First-principles data

With DFT (PBEsol), we obtain for SrZnGa4 [P6/mmm, hexagonal] a calculated energy band gap of 0.00 eV.
With HISS, we obtain for Pd2PtSn [P4/mmm, tetragonal] (under biaxial strain of -4.5% in the (001) plane) a calculated energy band gap of 0.00 eV.
With DD-RSH-CAM, we obtain for NaPtPO4 [I4/mcm, tetragonal] a calculated energy band gap of 6.74 eV.
Calculations on Al2SeS [R3m, rhombohedral] with HSE06+D3(BJ) yield a calculated energy band gap of 2.05 eV.
Calculations on KSr2O6I [R-3, rhombohedral] (under biaxial strain of -1.5% in the (11-20) plane) with DD-RSH-CAM yield a calculated minimum direct band gap of 7.578 eV.
With hybrid DFT (HSE06), we obtain for Li2TlAsI6 [R-3, rhombohedral] ([0001] axis strained uniaxially by +2%) an atomic volume of 38.9 Å³/atom.
Calculations on NiZrO3 [R-3, rhombohedral] (under biaxial strain of +1% in the (10-10) plane) with DFT (PBEsol) yield a wavenumber of the lowest-lying optical phonon at the Brillouin zone centre (negative if imaginary) of 161.5 cm^-1.
With DFT (r2SCAN), we obtain for TiSiC2 [R3m, rhombohedral] a me* of 0.79 m_e.
With SevenNet-l3i5 (machine-learned potential), we obtain for Zn3AgAl2 [Pm] (remark: doubtful: it relaxed to a cell whose proportions differ from the given one's by over 8%) a frequency of the highest optical mode at Γ in the computed cell of 261.9 cm^-1 and a formation energy referenced to the Cmcm phases of Ag2Al and Zn2Al of -7.047 meV per atom.
With MACE-MPA-0+D3(BJ) (machine-learned potential), we obtain for SrZn2TeO6 [R-3, rhombohedral] a Voigt–Reuss–Hill shear modulus of 42.05 GPa, an E_VRH of 111.0 GPa, an elastic tensor component C11 of 207.3 GPa, an elastic tensor component C12 of 100.1 GPa, an elastic tensor component C13 of 55.78 GPa and an elastic tensor component C33 of 130.2 GPa.
Calculations on InGa2SbAs2 [Imm2, orthorhombic] with AM05 (remark: doubtful: it includes the strain energy of another functional's geometry) yield a heat of formation of -0.19 eV per atom.
With DFT-LDA, we obtain for Cu2InGaTe4 [I-42m] (+1.5% biaxial strain in the (001) plane) an atomic volume of 28.2 Å³/atom.